ordered In0.75Al0.25Sb0.25P0.75 in Pmm2 by MACE-MPA-0 (machine-learned potential) → lowest optical phonon at the zone centre (negative if imaginary) 60.94 cm⁻¹
GaLiSiSe4 in I-4 by r2SCAN meta-GGA → formation energy -0.83 eV/atom
CrMnAl in I4mm by r2SCAN meta-GGA → lowest optical phonon at the zone centre (negative if imaginary) 277.2 cm⁻¹
FeNiCu2 intermetallic in I-4m2 by LAK (remark: doubtful: it includes the strain energy of another functional's geometry) → formation energy 0.09 eV/atom
YScTa intermetallic in I4mm by HSE06 hybrid DFT (remark: doubtful: it includes the strain energy of another functional's geometry) → formation energy 0.25 eV/atom
La2Ag2Al intermetallic in Immm by SevenNet-0 (machine-learned potential) → lowest optical phonon at the zone centre (negative if imaginary) 52.97 cm⁻¹
Zn2Ca2O2SeTe in P3m1 by HSE06 hybrid DFT → computed band gap 1.85 eV
Ba3Hf2O7 in I4/mmm by r2SCAN meta-GGA → lattice constant a 4.174 Å, lattice constant c 21.81 Å, density 7.700 g/cm³, mean distance to the nearest neighbour 2.253 Å, shortest distance from Ba to its first shell of neighbours 2.654 Å, longest distance from Ba to its first shell of neighbours 2.954 Å